Calculated properties

Within PBEsol, Sc<sub>2</sub>InGaO<sub>6</sub> in R-3 (R-3 configuration, 0% heteroatomic pairs) is found to have an E<sub>f</sub> of -2.7 eV per atom.
Within PBEsol, Fe6PtCu in P4/mmm is found to have an E<sub>f</sub> of 0.1 eV per atom.
AlB2-type CaSi<sub>2</sub> in P6/mmm was studied in PBEsol, where its E<sub>f</sub> equals -0.4 eV per atom. Experiment gives CaSi2 (R-3m) a formation enthalpy of -0.5217 eV/atom.
BiSe in F-43m was studied in r2SCAN+D3(BJ) (remark: doubtful: it includes the strain energy of another functional's geometry), where its E<sub>f</sub> equals 0.1 eV per atom. As measured, BiSe (P-3m1) has a formation enthalpy of -46.1 kJ/mol (298.15 K).
Within LDA, In<sub>2</sub>GaSb<sub>3</sub> in Imm2 (remark: doubtful: it includes the strain energy of another functional's geometry) is found to have an E<sub>f</sub> of -0.1 eV per atom.
KCu<sub>2</sub>CoF<sub>7</sub> in C2/c was studied in PBE+U, where its E<sub>f</sub> equals -2.2 eV per atom.
Within PBE, Li<sub>6</sub>O<sub>2</sub>ClBr in P4/mmm is found to have an E<sub>f</sub> of -1.8 eV per atom.
Co<sub>2</sub>Ti<sub>2</sub>SiGe in P-6m2 was studied in PET-OMat-S (machine-learned potential), where its E<sub>f</sub> equals -0.3 eV per atom.
AuSbTeSe in R3m was studied in r2SCAN, where its E<sub>f</sub> equals 0.0 eV per atom.
Within PBEsol, ZrNbSi<sub>2</sub> in Pmmm is found to have an E<sub>f</sub> of -0.5 eV per atom.
Within PET-OMAD-S (machine-learned potential), B2 RuAl is found to have an E<sub>f</sub> of -0.6 eV per atom. In experiments on it, the formation enthalpy is -120 kJ/mol, or -0.64 eV/atom.
BeHgZn2S4 in P3m1 was studied in PBEsol (remark: doubtful: it includes the strain energy of another functional's geometry), where its E<sub>f</sub> equals -0.6 eV per atom.
Within PBEsol, ZnCd<sub>5</sub>Se<sub>5</sub>Te in Cm is found to have an E<sub>f</sub> of -0.5 eV per atom.
Within MACE-MPA-0 (machine-learned potential), Ca<sub>2</sub>ZrTiO<sub>6</sub> in P4/mmm is found to have an E<sub>f</sub> of -3.2 eV per atom.
SnSi<sub>6</sub>C<sub>7</sub> in R3m was studied in r2SCAN, where its E<sub>f</sub> equals -0.1 eV per atom.
Within MACE-MPA-0 (machine-learned potential), Hf<sub>2</sub>ZrVSe<sub>8</sub> in P-3m1 (remark: doubtful: it includes the strain energy of another functional's geometry) is found to have an E<sub>f</sub> of -1.1 eV per atom.
Within PBE+U, PbVB<sub>3</sub>O<sub>7</sub> in Cmme is found to have an E<sub>f</sub> of -2.6 eV per atom.
Within PBE+D3(BJ), MgZnO<sub>2</sub> in P3m1 is found to have an E<sub>f</sub> of -2.0 eV per atom.
Zn6GaBi in R-3m was studied in rev-vdW-DF2 (remark: doubtful: it includes the strain energy of another functional's geometry), where its E<sub>f</sub> equals 0.1 eV per atom.
A sheet of AlVS<sub>4</sub> was studied in SevenNet-0 (machine-learned potential), where its E<sub>f</sub> equals -0.8 eV per atom.
Within RPBE, HfZrC<sub>2</sub> in Fd-3m (remark: doubtful: it includes the strain energy of another functional's geometry) is found to have an E<sub>f</sub> of -0.9 eV per atom.
Within PBE+U, Ni<sub>3</sub>B<sub>2</sub>MnO<sub>8</sub> in Pmc2<sub>1</sub> is found to have an E<sub>f</sub> of -2.0 eV per atom.
Within AM05, Ca<sub>2</sub>ZrSnO<sub>6</sub> in P4/mmm is found to have an E<sub>f</sub> of -2.7 eV per atom.
Within MACE-MPA-0 (machine-learned potential), C15 YCo<sub>2</sub> is found to have an E<sub>f</sub> of -0.2 eV per atom.
Within SevenNet-0 (machine-learned potential), Ti3MoCo2 in Fmm2 is found to have an E<sub>f</sub> of -0.4 eV per atom.
CdHgZnS<sub>3</sub> in P3m1 was studied in PET-OMat-S+D3(BJ) (machine-learned potential), where its E<sub>f</sub> equals -0.6 eV per atom.
Within r2SCAN, KLaNb2O6 in P4/mmm is found to have an E<sub>f</sub> of -3.0 eV per atom.
Within PBE, Mg<sub>2</sub>ZrTiO<sub>6</sub> in P4/mmm is found to have an E<sub>f</sub> of -2.5 eV per atom.
Within SevenNet-l3i5+D3(BJ) (machine-learned potential), LaTaO<sub>4</sub> in P-4m2 (remark: doubtful) is found to have an E<sub>f</sub> of -3.0 eV per atom.
Within MACE-MPA-0 (machine-learned potential), Hf<sub>4</sub>Zr<sub>3</sub>Sn in Pmm2 is found to have an E<sub>f</sub> of -0.1 eV per atom.
LaAs in P63/mmc (started as wurtzite) was studied in PBE+D3, where its E<sub>f</sub> equals -1.3 eV per atom. Experimentally, LaAs (NaCl structure, Fm-3m) has a formation enthalpy of -73 kcal/mol.
Within LAK, TiNbMoSi<sub>6</sub> in P2 (remark: doubtful: it includes the strain energy of another functional's geometry) is found to have an E<sub>f</sub> of -0.4 eV per atom.